brookite TiO2 with 2 Al for Ti and 2 Ta for Ti in 8 formula units, stress-free, lowest-energy arrangement identified by DFT (PBEsol) (remark: the same calculation in r2SCAN+rVV10 missed its lab check; these methods wrongly put other TiO2 phases below rutile; the brookite cell's phonons weren't tested) → energy with the rutile phase taken as zero -41.1 meV per formula unit
La-doped brookite TiO2 (2 La on Ti sites and 1 oxygen vacancy per 16 f.u.), stress-free, lowest-energy arrangement identified by DFT-LDA (remark: the same calculation in r2SCAN+rVV10 missed its lab check; the rutile cell is partly reconstructed; the rutile cell can't hold a distortion that may lower it; the brookite cell is partly reconstructed; these methods wrongly put other TiO2 phases below rutile; the brookite cell's phonons weren't tested) → energy with the rutile phase taken as zero -77.7 meV per formula unit
anatase TiO2 with 1 Ti replaced by Si in a supercell of 8 formula units, under stress-free conditions by DFT-LDA (remark: the same calculation in r2SCAN+rVV10 missed its lab check; these methods wrongly put other TiO2 phases below rutile) → energy with the rutile phase taken as zero -23.5 meV per formula unit
12-formula-unit anatase TiO2 cell containing 2 In_Ti and 1 oxygen vacancy (V_O), stress-free, lowest-energy arrangement identified by DFT-LDA (remark: the same calculation in r2SCAN+rVV10 missed its lab check; the rutile cell can't hold a distortion that may lower it; these methods wrongly put other TiO2 phases below rutile) → energy with the rutile phase taken as zero 0.3 meV per formula unit
α-PbO2-type TiO2 with 1 Lu for Ti and 1 Ta for Ti in 8 formula units, lowest arrangement found, stress-free by HSE06 on r²SCAN+rVV10 geometries (remark: the same calculation in r2SCAN+rVV10 missed its lab check; functionals give different forms of the α-PbO2-type cell; these methods wrongly put other TiO2 phases below rutile; the α-PbO2-type cell's phonons weren't tested) → energy with the rutile phase taken as zero -37.5 meV per formula unit
α-PbO2-type TiO2 with 1 Y for Ti and 1 F for O in 16 formula units, lowest arrangement found, stress-free by r²SCAN+rVV10 (remark: this method missed its lab check; the rutile cell can't hold a distortion that may lower it; these methods wrongly put other TiO2 phases below rutile; the α-PbO2-type cell's phonons weren't tested) → energy with the rutile phase taken as zero -38.4 meV per formula unit
anatase TiO2 co-doped with 2 La on Ti and 2 Cl on O sites per 8 formula units, stress-free, lowest-energy arrangement identified by DFT-LDA (remark: the same calculation in r2SCAN+rVV10 missed its lab check; the rutile cell is probably only metastable; the rutile cell is partly reconstructed; the anatase cell is probably only metastable; the anatase cell is partly reconstructed; these methods wrongly put other TiO2 phases below rutile) → energy with the rutile phase taken as zero -9.3 meV per formula unit
anatase TiO2 co-doped with 1 Y on Ti and 1 Cl on O sites per 8 formula units, stress-free, lowest-energy arrangement identified by r²SCAN+rVV10 (remark: this method missed its lab check; these methods wrongly put other TiO2 phases below rutile) → energy with the rutile phase taken as zero 123.7 meV per formula unit
Ti-site-substituted TiO2 of α-PbO2 type containing 6 Hf per 8-formula-unit cell, one special quasirandom structure, stress-free by r²SCAN+rVV10 (remark: this method missed its lab check; these methods wrongly put other TiO2 phases below rutile; the α-PbO2-type cell's phonons weren't tested) → energy with the rutile phase taken as zero -64.8 meV per formula unit
brookite TiO2:Hf (1 Hf_Ti in 8 f.u.), under stress-free conditions by HSE06 on r²SCAN+rVV10 geometries (remark: the same calculation in r2SCAN+rVV10 missed its lab check; these methods wrongly put other TiO2 phases below rutile; the brookite cell's phonons weren't tested) → energy with the rutile phase taken as zero -45.5 meV per formula unit
α-PbO2-type TiO2 with 1 Pb for Ti and 2 F for O in 8 formula units, lowest arrangement found, stress-free by HSE06 on r²SCAN+rVV10 geometries (remark: the same calculation in r2SCAN+rVV10 missed its lab check; the α-PbO2-type cell is partly reconstructed; functionals give different forms of the α-PbO2-type cell; these methods wrongly put other TiO2 phases below rutile; the α-PbO2-type cell's phonons weren't tested) → energy with the rutile phase taken as zero 60.1 meV per formula unit
α-PbO2-type TiO2 with 1 Y for Ti and 1 V for Ti in 8 formula units, lowest arrangement found, stress-free by DFT-LDA (remark: the same calculation in r2SCAN+rVV10 missed its lab check; functionals give different forms of the rutile cell; the α-PbO2-type cell is partly reconstructed; these methods wrongly put other TiO2 phases below rutile; the α-PbO2-type cell's phonons weren't tested) → energy with the rutile phase taken as zero -83.6 meV per formula unit
anatase TiO2 with 5 Ti replaced by Hf in a supercell of 8 formula units, one special quasirandom structure, stress-free by DFT (PBEsol) (remark: the same calculation in r2SCAN+rVV10 missed its lab check; these methods wrongly put other TiO2 phases below rutile) → energy with the rutile phase taken as zero -55.5 meV per formula unit
Ti-site-substituted TiO2 of α-PbO2 type containing 1 Sn per 16-formula-unit cell, under stress-free conditions by DFT (PBEsol) (remark: the same calculation in r2SCAN+rVV10 missed its lab check; these methods wrongly put other TiO2 phases below rutile; the α-PbO2-type cell's phonons weren't tested) → energy with the rutile phase taken as zero -25.8 meV per formula unit
anatase TiO2 with 2 Bi for Ti and 1 O vacancy in 8 formula units, lowest arrangement found, stress-free by r²SCAN+rVV10 (remark: this method missed its lab check; the anatase cell is probably only metastable; these methods wrongly put other TiO2 phases below rutile) → energy with the rutile phase taken as zero -90.7 meV per formula unit
brookite TiO2 with 1 Al for Ti and 1 Sb for Ti in 8 formula units, lowest arrangement found, stress-free by r²SCAN+rVV10 (remark: this method missed its lab check; these methods wrongly put other TiO2 phases below rutile; the brookite cell's phonons weren't tested) → energy with the rutile phase taken as zero 30.2 meV per formula unit
anatase TiO2 co-doped with 1 Al on Ti and 1 Cl on O sites per 16 formula units, stress-free, lowest-energy arrangement identified by DFT-LDA (remark: the same calculation in r2SCAN+rVV10 missed its lab check; the rutile cell can't hold a distortion that may lower it; these methods wrongly put other TiO2 phases below rutile) → energy with the rutile phase taken as zero 2.2 meV per formula unit
Ti-site-substituted TiO2 of α-PbO2 type containing 7 Sn per 8-formula-unit cell, one special quasirandom structure, stress-free by r²SCAN+rVV10 (remark: this method missed its lab check; these methods wrongly put other TiO2 phases below rutile; the α-PbO2-type cell's phonons weren't tested) → energy with the rutile phase taken as zero 19.6 meV per formula unit
Nd-doped brookite TiO2 (2 Nd on Ti sites and 1 oxygen vacancy per 16 f.u.), stress-free, lowest-energy arrangement identified by r²SCAN+rVV10 (remark: this method missed its lab check; the rutile cell is partly reconstructed; the rutile cell can't hold a distortion that may lower it; the brookite cell is partly reconstructed; these methods wrongly put other TiO2 phases below rutile; the brookite cell's phonons weren't tested) → energy with the rutile phase taken as zero -54.2 meV per formula unit
TiO2 in the α-PbO2 structure with 2 Ti replaced by In and 1 oxygen vacancy in a cell of 8 formula units, stress-free, lowest-energy arrangement identified by DFT (PBEsol) (remark: the same calculation in r2SCAN+rVV10 missed its lab check; the α-PbO2-type cell is partly reconstructed; these methods wrongly put other TiO2 phases below rutile; the α-PbO2-type cell's phonons weren't tested) → energy with the rutile phase taken as zero 22.2 meV per formula unit
(Y, F)-codoped TiO2 in the α-PbO2 structure (1 Y_Ti + 1 F_O in 8 f.u.), stress-free, lowest-energy arrangement identified by DFT (PBEsol) (remark: the same calculation in r2SCAN+rVV10 missed its lab check; the α-PbO2-type cell is partly reconstructed; these methods wrongly put other TiO2 phases below rutile; the α-PbO2-type cell's phonons weren't tested) → energy with the rutile phase taken as zero -28.0 meV per formula unit
anatase TiO2 with 7 Ti replaced by Ge in a supercell of 8 formula units, one special quasirandom structure, stress-free by DFT-LDA (remark: the same calculation in r2SCAN+rVV10 missed its lab check; these methods wrongly put other TiO2 phases below rutile) → energy with the rutile phase taken as zero 212.5 meV per formula unit
α-PbO2-type TiO2 with 1 Ga and 1 P both substituting for Ti per 8 formula units, stress-free, lowest-energy arrangement identified by HSE06 on r²SCAN+rVV10 geometries (remark: the same calculation in r2SCAN+rVV10 missed its lab check; the α-PbO2-type cell is partly reconstructed; these methods wrongly put other TiO2 phases below rutile; the α-PbO2-type cell's phonons weren't tested) → energy with the rutile phase taken as zero -25.0 meV per formula unit
TiO2 in the α-PbO2 structure with 1 Ti replaced by Zn and 1 oxygen vacancy in a cell of 16 formula units, stress-free, lowest-energy arrangement identified by r²SCAN+rVV10 (remark: this method missed its lab check; these methods wrongly put other TiO2 phases below rutile; the α-PbO2-type cell's phonons weren't tested) → energy with the rutile phase taken as zero 8.0 meV per formula unit
(La, F)-codoped TiO2 in the α-PbO2 structure (1 La_Ti + 1 F_O in 16 f.u.), stress-free, lowest-energy arrangement identified by DFT-LDA (remark: the same calculation in r2SCAN+rVV10 missed its lab check; the rutile cell is partly reconstructed; the rutile cell can't hold a distortion that may lower it; the α-PbO2-type cell is partly reconstructed; these methods wrongly put other TiO2 phases below rutile; the α-PbO2-type cell's phonons weren't tested) → energy with the rutile phase taken as zero -53.7 meV per formula unit
anatase TiO2 with 1 Be for Ti and 1 O vacancy in 16 formula units, lowest arrangement found, stress-free by r²SCAN+rVV10 (remark: this method missed its lab check; the rutile cell is partly reconstructed; the rutile cell can't hold a distortion that may lower it; these methods wrongly put other TiO2 phases below rutile) → energy with the rutile phase taken as zero 28.2 meV per formula unit
anatase-type TiO2, under stress-free conditions by HSE06 on r²SCAN+rVV10 geometries (remark: the same calculation in r2SCAN+rVV10 missed its lab check; these methods wrongly put other TiO2 phases below rutile) → energy with the rutile phase taken as zero -91.3 meV per formula unit
baddeleyite-type TiO2 with 3 Zr for Ti in 8 formula units, one special quasirandom structure, stress-free by DFT-LDA (remark: not checked against measurements; these methods wrongly put other TiO2 phases below rutile; the baddeleyite-type cell's phonons weren't tested) → energy with the rutile phase taken as zero -106.6 meV per formula unit
brookite TiO2 with 4 Sc for Ti and 2 O vacancies in 8 formula units, lowest arrangement found, stress-free by DFT (PBEsol) (remark: the same calculation in r2SCAN+rVV10 missed its lab check; the rutile cell is probably only metastable; the brookite cell is probably only metastable; the brookite cell is partly reconstructed; these methods wrongly put other TiO2 phases below rutile; the brookite cell's phonons weren't tested) → energy with the rutile phase taken as zero -207.8 meV per formula unit
anatase TiO2 with 2 Y for Ti and 2 Cl for O in 8 formula units, lowest arrangement found, stress-free by HSE06 on r²SCAN+rVV10 geometries (remark: the same calculation in r2SCAN+rVV10 missed its lab check; functionals give different forms of the anatase cell; these methods wrongly put other TiO2 phases below rutile) → energy with the rutile phase taken as zero -40.0 meV per formula unit
brookite TiO2:Zr (1 Zr_Ti in 8 f.u.), under stress-free conditions by r²SCAN+rVV10 (remark: this method missed its lab check; these methods wrongly put other TiO2 phases below rutile; the brookite cell's phonons weren't tested) → energy with the rutile phase taken as zero -25.3 meV per formula unit
brookite TiO2 with 1 Ca for Ti and 1 O vacancy in 16 formula units, lowest arrangement found, stress-free by DFT-LDA (remark: the same calculation in r2SCAN+rVV10 missed its lab check; the rutile cell can't hold a distortion that may lower it; these methods wrongly put other TiO2 phases below rutile; the brookite cell's phonons weren't tested) → energy with the rutile phase taken as zero -54.2 meV per formula unit